PBEsol gives the Ge_Si defect (next to 2 Si, 4 Ti and 3 Zr) in ordered Zr0.5Ti0.5Si (Pmn21, no. 31) (site fraction 1/16) a substitutional energy of 0.32 eV. PBEsol gives the Al_Sn defect in SnWO5 (Pmc21, no. 26) (site fraction 1/4) an a of 3.754 Å, a lattice parameter b of 7.759 Å, a lattice constant c of 6.236 Å, an average distance from the dopant site to its 6 nearest neighbors of 1.932 Å and a lattice volume change on a per-atom basis of -1.532 %. PBE+D3(BJ) predicts that an isolated sheet of 14H-cadmium iodide (2 ML) has an E_vac − E_VBM of 6.25 eV. HSE06@PBE gives the (111) surface plane of potassium hexachloropalladate(IV) (Fm-3m, no. 225) (5.7 Å thick layer) an EA of 5.17 eV. PBE+D3(BJ) gives an isolated sheet of PtNiSe2 (R3m, no. 160) (thickness 1 layer) an electronic DOS in a window of about ±0.2 eV centered on the Fermi energy of 0.625 states/eV per atom. r²SCAN predicts that the V_Zn× defect in B2 ZnAu (32-atom host supercell, Au-rich regime) has an E_f of 0.09 eV. PBEsol predicts that Cd4Se2STe (Pm) has an average volume per atom of 28.5 A^3/atom. HSE06 predicts that the (001) surface plane of ordered Hf0.5Ti0.5O2 (P2/c, no. 13) (10.2 Å thick layer) has a theoretical minimum direct band gap of 3.746 eV.